According to r2SCAN, Ba3ZnRu2O9 (space group P-3m1) has a minimum Ru–O interatomic distance of 1.91 Å, a minimum Zn–O interatomic distance of 2.11 Å and a minimum Ba–O interatomic distance of 2.84 Å. At the r2SCAN level, La4Ce3TbN8 (space group R-3m) shows a minimum Ce–N interatomic distance of 2.52 Å, a minimum Tb–N interatomic distance of 2.52 Å and a minimum La–N interatomic distance of 2.64 Å.